Simulation summary

Task: estimate the r2SCAN result for Hf₃TiSb₂P₂ (P3m1, no. 156).
Answer: PDOS(E_F) of hafnium 5d orbitals per eV per atom of Hf 0.42, PDOS(E_F) of titanium 3d orbitals per eV per atom of Ti 0.54, PDOS(E_F) of antimony 5s orbitals per eV per atom of Sb 0.006, PDOS(E_F) of antimony 5p orbitals per eV per atom of Sb 0.043 and PDOS(E_F) of phosphorus 3p orbitals per eV per atom of P 0.023